Simulation summary

trigonal ThB$_2$O$_5$ in P321
functional: PBE0
net magnetization: 0.00 μB/atom

cubic AlBe$_2$Ir in Fm$\bar{3}$m
functional: r2SCAN meta-GGA
net magnetization: 0.00 μB/atom

tetragonal NbCu$_2$RbSe$_2$S$_2$ in P$\bar{4}$
functional: r2SCAN+rVV10
net magnetization: 0.00 μB/atom

Pt4Cu in P-3m1
functional: r2SCAN meta-GGA
net magnetization: 0.00 μB/atom

Hf16Ta4TlC16Sb8 in R3m
functional: r2SCAN+rVV10
net magnetization: 0.00 μB/atom

Pt2Be in P-3m1
functional: r2SCAN+rVV10
net magnetization: 0.00 μB/atom

ScGaO3 in R-3
functional: GGA-PBEsol
net magnetization: 0.00 μB/atom

cubic zinc indium selenide (ZnIn$_2$Se$_4$) in Fd$\bar{3}$m
functional: r2SCAN+rVV10
net magnetization: 0.00 μB/atom

tetragonal zirconium titanate (ZrTiO$_4$) in I$\bar{4}$m2
functional: r2SCAN+rVV10
net magnetization: 0.00 μB/atom

hexagonal PtW$_8$Ta$_8$C$_8$N$_7$ in P$\bar{6}$m2
functional: r2SCAN meta-GGA
net magnetization: 0.00 μB/atom

orthorhombic InNiNd$_2$ in Cmcm
functional: GGA-PBEsol
remark: 4f moments left out
net magnetization: 0.00 μB/atom

orthorhombic ZnMg$_2$O$_3$ in Immm
functional: r2SCAN+rVV10
net magnetization: 0.00 μB/atom